Computed values

r2SCAN meta-GGA predicts that Cl2F8K (space group I422, #97) has a 3p orbital population per K atom (occupied states) of 6.0, a K 3p-band center vs. E_F (occupied states) of -10.28 eV, a 3p orbital population per Cl atom (occupied states) of 3.2, a Cl 3p-band center vs. E_F (occupied states) of -5.50 eV, a 2p orbital population per F atom (occupied states) of 5.4 and a F 2p-band center vs. E_F (occupied states) of -2.85 eV.
r2SCAN+rVV10 predicts that Hf2Se3S3 (space group Pm) has a 5d orbital population per Hf atom (occupied states) of 2.8, a 4p orbital population per Se atom (occupied states) of 4.4, a centroid of the occupied Se 4p PDOS (E_VBM = 0) of -2.93 eV, a 3p orbital population per S atom (occupied states) of 4.3 and a centroid of the occupied S 3p PDOS (E_VBM = 0) of -3.77 eV.
r2SCAN meta-GGA gives Pd14RhSb (space group Amm2, #38) a 4d orbital population per Rh atom (occupied states) of 8.3, a Rh 4d-band center vs. E_F (occupied states) of -2.40 eV, a 4d orbital population per Pd atom (occupied states) of 9.3, a Pd 4d-band center vs. E_F (occupied states) of -2.57 eV, a 5s orbital population per Sb atom (occupied states) of 1.5 and a Sb 5s-band center vs. E_F (occupied states) of -10.37 eV.
r2SCAN meta-GGA gives CoCuHfIn (space group F-43m, #216) a 5s orbital population per In atom (occupied states) of 1.1, an In 5s-band center vs. E_F (occupied states) of -7.05 eV, a 5p orbital population per In atom (occupied states) of 2.7 and an In 5p-band center vs. E_F (occupied states) of -3.50 eV.
r2SCAN meta-GGA predicts that GeS8V4 (space group I-4m2, #119) has a 4s orbital population per Ge atom (occupied states) of 1.3, a centroid of the occupied Ge 4s PDOS (E_VBM = 0) of -10.72 eV, a 4p orbital population per Ge atom (occupied states) of 2.1, a 3d orbital population per V atom (occupied states) of 3.8, a centroid of the occupied V 3d PDOS (E_VBM = 0) of -2.04 eV and a 3p orbital population per S atom (occupied states) of 4.6.
r2SCAN+rVV10 gives AuBa5Bi2O (space group P4/mmm, #123) a 6p orbital population per Bi atom (occupied states) of 4.8, a Bi 6p-band center vs. E_F (occupied states) of -1.73 eV, a 2p orbital population per O atom (occupied states) of 5.3 and an O 2p-band center vs. E_F (occupied states) of -3.64 eV.
r2SCAN+U predicts that CeMnPuO6 (space group P42nm) has a 5d orbital population per Ce atom (occupied states) of 1.4, a centroid of the occupied Ce 5d PDOS (E_VBM = 0) of -3.80 eV, a 4f orbital population per Ce atom (occupied states) of 0.9, a centroid of the occupied Ce 4f PDOS (E_VBM = 0) of -2.18 eV, a 3d orbital population per Mn atom (occupied states) of 4.9 and a centroid of the occupied Mn 3d PDOS (E_VBM = 0) of -3.91 eV.
r2SCAN+rVV10 predicts that Ag2BiGeTe4 (space group I-42m, #121) has a 4s orbital population per Ge atom (occupied states) of 1.5, a Ge 4s-band center vs. E_F (occupied states) of -9.53 eV, a 4p orbital population per Ge atom (occupied states) of 2.4, a 5s orbital population per Te atom (occupied states) of 1.8, a Te 5s-band center vs. E_F (occupied states) of -11.64 eV and a 5p orbital population per Te atom (occupied states) of 4.4.
r2SCAN meta-GGA predicts that Al2GaRh3 (space group P4/mmm, #123) has a 3p orbital population per Al atom (occupied states) of 2.0 and an Al 3p-band center vs. E_F (occupied states) of -4.93 eV.
r2SCAN meta-GGA predicts that Gd6O12Tc (space group R-3, #148) has a 5d orbital population per Gd atom (occupied states) of 1.2, a centroid of the occupied Gd 5d PDOS (E_VBM = 0) of -3.28 eV, a 4f orbital population per Gd atom (occupied states) of 7.1, a centroid of the occupied Gd 4f PDOS (E_VBM = 0) of -2.98 eV, a 4d orbital population per Tc atom (occupied states) of 4.3 and a centroid of the occupied Tc 4d PDOS (E_VBM = 0) of -5.18 eV.
r2SCAN meta-GGA predicts that zinc arsenide (Zn3As2) (space group P42/nmc, #137) has a 3d orbital population per Zn atom (occupied states) of 10, a centroid of the occupied Zn 3d PDOS (E_VBM = 0) of -7.54 eV, a 4s orbital population per As atom (occupied states) of 1.8, a centroid of the occupied As 4s PDOS (E_VBM = 0) of -11.29 eV, a 4p orbital population per As atom (occupied states) of 4.7 and a centroid of the occupied As 4p PDOS (E_VBM = 0) of -3.11 eV.
r2SCAN meta-GGA predicts that PtAg2Ga8 (space group C2/m) has a 5d orbital population per Pt atom (occupied states) of 8.9, a Pt 5d-band center vs. E_F (occupied states) of -4.46 eV, a 4d orbital population per Ag atom (occupied states) of 9.7, an Ag 4d-band center vs. E_F (occupied states) of -5.61 eV, a 4s orbital population per Ga atom (occupied states) of 1.2 and a Ga 4s-band center vs. E_F (occupied states) of -6.41 eV.
r2SCAN+rVV10 gives C17H13NOS2 (space group P-1) a 2p orbital population per C atom (occupied states) of 2.8, a centroid of the occupied C 2p PDOS (E_VBM = 0) of -4.92 eV, a 1s orbital population per H atom (occupied states) of 0.7, a centroid of the occupied H 1s PDOS (E_VBM = 0) of -5.73 eV, a 2p orbital population per O atom (occupied states) of 4.6 and a centroid of the occupied O 2p PDOS (E_VBM = 0) of -3.78 eV.
r2SCAN meta-GGA predicts that BaGe3O9Rb4 (space group C2, #5) has a 4p orbital population per Ge atom (occupied states) of 1.0, a centroid of the occupied Ge 4p PDOS (E_VBM = 0) of -3.38 eV, a 2p orbital population per O atom (occupied states) of 5.2 and a centroid of the occupied O 2p PDOS (E_VBM = 0) of -1.55 eV.
r2SCAN meta-GGA predicts that La2Fe5B4 (space group Fmmm) has a 5d orbital population per La atom (occupied states) of 2.2, a La 5d-band center vs. E_F (occupied states) of -2.96 eV, a 4f orbital population per La atom (occupied states) of 0.2, a La 4f-band center vs. E_F (occupied states) of -1.94 eV, a 3d orbital population per Fe atom (occupied states) of 6.7 and a Fe 3d-band center vs. E_F (occupied states) of -2.41 eV.
r2SCAN+rVV10 gives PtRhTe4 (space group P2/m, #10) a 5d orbital population per Pt atom (occupied states) of 8.9, a Pt 5d-band center vs. E_F (occupied states) of -3.97 eV, a 4d orbital population per Rh atom (occupied states) of 8.3, a Rh 4d-band center vs. E_F (occupied states) of -2.67 eV, a 5s orbital population per Te atom (occupied states) of 1.9 and a Te 5s-band center vs. E_F (occupied states) of -11.61 eV.